Simulation summary

Ge2C3 [R3m], sheet, 2 layers by LDA → density of states within about 0.2 eV of the Fermi level 0.128 states/eV per atom
MoRuGe2 [P21, monoclinic] by PBE → density of states within about 0.2 eV of the Fermi level 0.646 states/eV per atom
Ta2NbC3 [Immm] by PBEsol → density of states within about 0.2 eV of the Fermi level 0.315 states/eV per atom
body-centered tetragonal In, (110) surface, 7.3 Å thin film by PBE (remark: doubtful) → density of states within about 0.2 eV of the Fermi level 0.583 states/eV per atom
PdAu, (110) film, film thickness ~10 Å, {100}-oriented with respect to the parent cubic axes, Ag in place of the outermost Au by r²SCAN+SOC (remark: doubtful) → density of states within about 0.2 eV of the Fermi level 0.673 states/eV per atom
Co2Sb [P4/nmm, tetragonal], (100) surface, 7.4 Å thin film by LDA → density of states within about 0.2 eV of the Fermi level 1.413 states/eV per atom, spin polarisation near the Fermi level -46.10 %, largest spin moment on one atom 1.513 μB
CaFe2P2 [I4/mmm, tetragonal], (101) surface, 7.1 Å thin film by PBE (remark: doubtful) → density of states within about 0.2 eV of the Fermi level 1.096 states/eV per atom
AuCu2Sn [Cmcm, orthorhombic], (010) surface, 9.6 Å thin film by PBEsol (remark: doubtful) → density of states within about 0.2 eV of the Fermi level 0.370 states/eV per atom
NiSi [Pmmn, orthorhombic] by LDA → density of states within about 0.2 eV of the Fermi level 0.288 states/eV per atom, mean Fermi velocity 5.863 10⁵ m/s
Ni2MnGa [I4/mmm, tetragonal] by LDA → density of states within about 0.2 eV of the Fermi level 0.447 states/eV per atom, mean Fermi velocity 4.602 10⁵ m/s, spin polarisation near the Fermi level 4.22 %, largest spin moment on one atom 3.419 μB; vs lab value: Ni2MnGa (tetragonal martensite): ordered moment 2.83 μB (for Mn, extrapolated to 0 K by fit, polarised neutron scattering)
Ir2P, (111) film, about 10 Å thick, with Co for the outermost Ir by PBE → density of states within about 0.2 eV of the Fermi level 0.900 states/eV per atom, spin polarisation near the Fermi level -63.75 %, largest spin moment on one atom 1.077 μB
CoNiGeSi [Pmm2, orthorhombic] by PBEsol → density of states within about 0.2 eV of the Fermi level 0.536 states/eV per atom, mean Fermi velocity 3.083 10⁵ m/s
HfZrCN [P3m1, trigonal], (11-20) surface, 9.6 Å thin film by PBE → density of states within about 0.2 eV of the Fermi level 0.440 states/eV per atom
TaNbN2 [Pmc21, orthorhombic], (010) surface, 17.2 Å thin film by PBE → density of states within about 0.2 eV of the Fermi level 0.366 states/eV per atom
CoP [Pnma, orthorhombic], (001) surface, 13.7 Å thin film by revPBE → density of states within about 0.2 eV of the Fermi level 0.428 states/eV per atom
W2Co2BAs [Pmn21], (100) surface, 5.1 Å film by PBEsol → density of states within about 0.2 eV of the Fermi level 0.904 states/eV per atom
marcasite FeTe2 [Pnnm, orthorhombic], (010) surface, 12.2 Å thin film by LDA (remark: doubtful) → density of states within about 0.2 eV of the Fermi level 0.780 states/eV per atom
BaAl4 [I4/mmm, tetragonal], (100) surface, 6.9 Å thin film by r2SCAN (remark: doubtful) → density of states within about 0.2 eV of the Fermi level 0.607 states/eV per atom
Si2GeSn [Cm, monoclinic], (010) surface, 7.7 Å thin film by revPBE → density of states within about 0.2 eV of the Fermi level 0.355 states/eV per atom
rhombohedral Sb [R-3m, rhombohedral], (0001) surface, 14.7 Å thin film by WC → density of states within about 0.2 eV of the Fermi level 0.115 states/eV per atom
TaW [Cmmm], (100) surface, 6.4 Å film by r2SCAN → density of states within about 0.2 eV of the Fermi level 1.356 states/eV per atom
ScGa3C3 [P-6m2, hexagonal], (11-20) surface, 5.1 Å thin film by PBEsol → density of states within about 0.2 eV of the Fermi level 0.228 states/eV per atom
ThSi2-type BaGe2 [I41/amd, tetragonal], (110) surface, 6.7 Å thin film by PBEsol → density of states within about 0.2 eV of the Fermi level 0.321 states/eV per atom
Ti2CN [Pmmn, orthorhombic], (001) surface, 18.1 Å thin film by PBE → density of states within about 0.2 eV of the Fermi level 0.330 states/eV per atom